## Ca2Ir4InSi3 in P-4m2
HSE06 results
density of states N(E) averaged over approximately EF ± 0.2 eV: 0.285 states/eV per atom
G_Hill: 51.66 GPa
Hill Young's modulus EH: 139.7 GPa
elastic modulus C11: 215.0 GPa
elastic modulus C12: 128.2 GPa
elastic modulus C13: 125.4 GPa

## Se4V5 in I4/m, +2.25% biaxial strain in the (001) plane, other dimensions held
r2SCAN results
remark: doubtful: the average over energy may be far from the value at the Fermi level itself, and can even change the other way
density of states N(E) averaged over approximately EF ± 0.2 eV: 0.721 states/eV per atom

## AsC2PbV4 in P-6m2
PET-OMat-S (machine-learned potential) results
lowest Γ-point phonon frequency excluding acoustic modes (imaginary reported as negative): 67.42 1/cm

## cubic double perovskite O6Sr2WZn
AM05 results
remark: doubtful
hole eff. mass (directional harmonic avg.): 0.683 m_e

## SSbSc in P4/nmm, +1.5% uniaxial strain along [001]
PBEsol results
density of states N(E) averaged over approximately EF ± 0.2 eV: 0.117 states/eV per atom
elastic strain energy: 1.948 meV/atom
applied uniaxial stress (σ > 0 for tension): 1.989 GPa

## FeGaZr4 in P4/mcc
PET-OMat-S (machine-learned potential) results
remark: without LO-TO splitting
top zone-centre optical mode: 247 1/cm

## Rb3AgNa2Li2Te4 in Fmm2
PBEsol+D3(BJ) results
calculated min. direct gap: 0.926 eV

## Mg2O7Ta2 in C2/m, -1.5% uniaxial strain along [100]
GAM results
E_onset (α = 10 μm⁻¹): 4.647 eV
optical reflectivity at a wavelength of 589 nm: 11.08 %
optical constant n at 589 nm: 1.998
extinction coefficient at 589 nm: 0.000
optical constant n at 193 nm: 2.319
extinction coefficient at 193 nm: 0.744

## Ga4IrPtSr2 in Amm2, +0.75% biaxial strain in the (001) plane
r2SCAN results
density of states N(E) averaged over approximately EF ± 0.2 eV: 0.406 states/eV per atom
elastic strain energy: 0.977 meV/atom
mean biaxial stress (tension positive): 1.188 GPa

## Pt6SiSr2 in C2/m, +1.5% uniaxial strain along [100]
HSE06 results
density of states N(E) averaged over approximately EF ± 0.2 eV: 0.234 states/eV per atom
elastic strain energy: 2.029 meV/atom
applied uniaxial stress (σ > 0 for tension): 2.266 GPa

## SeTi in Pnma, -3.6% biaxial strain in the (001) plane
LAK results
optical reflectivity at a wavelength of 589 nm: 47.46 %
optical constant n at 589 nm: 2.784
extinction coefficient at 589 nm: 2.622
optical constant n at 193 nm: 2.380
extinction coefficient at 193 nm: 2.026

## CdSnO2 in Pmm2, at 4 GPa
r2SCAN results
me*: 0.31 m_e